Computed values

BaTeO3 (space group P21/m); r²SCAN; calculated density: 5.54 g cm⁻³; decomposition energy (negative if stable): -31 meV atom⁻¹; atomization energy per atom: 4.66 eV atom⁻¹
tetragonal As4 Pd1 Si3 (space group I-42m); r2SCAN+rVV10; calculated density: 4.83 g cm⁻³; atomization energy per atom: 3.94 eV atom⁻¹; total DOS at the Fermi energy: 0.008 per eV per atom